DFT results

Within DFT-LDA, rhombohedral Na2TaNbO6 (R3, no. 146) is found to have a heat of formation of -2.94 eV atom⁻¹.

tetragonal HfZr3O8 (P-4m2, no. 115) was studied in DFT-LDA (remark: doubtful: it includes the strain energy of another functional's geometry), where its heat of formation equals -3.79 eV atom⁻¹.

Within DFT (PBEsol), SrPbZr2O6 (Amm2) is found to have a heat of formation of -2.97 eV atom⁻¹.

hexagonal Sc6VTe2 (P-62m, no. 189) was studied in DFT-LDA, where its heat of formation equals -0.62 eV atom⁻¹.